compound, space group, system, theory, remark, result
cubic SrHfF6, Fm-3m, initial space group: Fm-3m, DFT-LDA, doubtful: it includes the strain energy of another functional's geometry, formation energy -4.06 eV per atom
Y2AlGaO6, P21/c, -, hybrid DFT (HSE06), -, mean atomic volume 10.5 Å³ per atom
orthorhombic BaAsF, Cmcm, -, DFT (PBEsol), -, formation energy -2.37 eV per atom
tetragonal YScSn, P4/nmm, -, vdW-DF-cx, -, mean atomic volume 25.6 Å³ per atom
tetragonal Cr2Ru5Ir, I4/mmm, -, DFT (PBEsol), not the ground state; doubtful: the cell and its end members may not have kept one structure, mixing energy relative to CrIr3 and CrRu3 in the Pm-3m structure -17.18 meV atom⁻¹
V2GeSi3, Amm2, on the lattice of W2GeSi3, DFT (PBEsol), -, DOS near EF (about ±0.2 eV) 0.448 states/eV per atom; direction-averaged Drude plasma frequency 4.574 eV; directionally averaged resistivity–mean free path product 12.23 10⁻¹⁶ Ω m²
tetragonal Pt2Ge, I4/mmm, -, HSEsol, -, computed Eg 0.00 eV
tetragonal LaRhGe, P4/nmm, -, PBEsol+DMFT, -, largest long-lived d-shell local moment in the paramagnetic state 0.086 μ_B; largest instantaneous d-shell moment m_inst 1.224 μ_B; quasiparticle mass enhancement 1.051
hexagonal Au3Ag3Al2, P-62m, -, DFT (r2SCAN), -, a 7.345 Å; ρ_calc 11.90 g/cm3; average nearest-neighbor distance ⟨dNN⟩ 2.752 Å
orthorhombic LuCuSe2, Pnma, -, DFT (r2SCAN), -, mean atomic volume 22.4 Å³ per atom
monoclinic InGeBi, Cm, -, PET-MAD-S 1.6 (machine-learned potential), doubtful: it relaxed to a cell whose proportions differ from the given one's by over 8%, highest Γ-point phonon frequency of the simulation cell 107.3 cm-1
MgTa2O6, P42/mnm, -1.6% uniaxial strain along [110], hybrid DFT (HSE06), -, avg. transverse strain εT 0.225 %
rhombohedral AgRhS2, R-3m, -, DFT (PBEsol), -, effective mass of electrons 0.27 m₀
cubic RbTaF6 (rubidium hexafluorotantalate), Fm-3m, uniaxial strain ∥ [001]: -1%, HISS, -, computed Eg 9.89 eV
tetragonal CeSnO4, P4/mmm, -4.5% isotropic strain within the (001) plane, DFT (PBEsol), -, mean atomic volume 11.4 Å³ per atom
tetragonal ZrS (zirconium monosulfide), P4/nmm, +0.8% isotropic strain within the (110) plane, hybrid DFT (HSE06), doubtful, average Fermi velocity 5.068 10⁵ m/s
tetragonal Ag2HgGeS4, I-42m, -, DFT (PBEsol), -, bulk modulus B 66 GPa
Ag4LiI5, R-3m, -, hybrid DFT (HSE06), -, computed Eg^dir 2.363 eV
cubic TiCoCuIn, F-43m, -, OFR2, -, DOS near EF (about ±0.2 eV) 0.936 states/eV per atom; average Fermi velocity 2.445 10⁵ m/s
Sn3PtS6Se2, P3m1, -, HSE12, -, computed Eg^dir 2.441 eV
Sc3SiTe2, Immm, -, rev-vdW-DF2, -, DOS near EF (about ±0.2 eV) 0.414 states/eV per atom
rhombohedral ordered In0.2Ga0.8Sb, R3m, at 3 GPa, HSE12s, -, computed Eg^dir 0.815 eV
rhombohedral ordered BaS0.5Te0.5, R3m, -, AM05, -, total-energy difference E − E_R-3m 50.40 meV atom⁻¹
orthorhombic LaAg3Si2, Cmmm, cell parameters taken from LaAg3Al2, DFT (r2SCAN), -, average nearest-neighbor distance ⟨dNN⟩ 2.823 Å; mean distance between the silicon site and the 8 closest atoms 2.757 Å